Calculations on an O atom (bonded to 1 In and 2 Ga; to 2 In and 2 Ga without the defect; 3.62 Å from the defect) at interstitial H (charge +1; as a hydroxyl; nearest metals Zn at 2.2 Å, Zn at 2.4 Å, Zn at 2.7 Å, In at 2.7 Å and In at 2.9 Å) in am-InGaZnO4 with DFT (r2SCAN) (remark: not checked against measurements; a learned potential made the glass; without the cell's charged background, about 0.2 eV higher per unit of positive charge; with the core hole its sign may differ) yield an initial-state O 1s binding-energy shift (relative to its element's mean in the defect-free film) of 0.06 eV and an initial-state O 1s binding-energy shift (relative to the same atom without the defect) of 0.16 eV.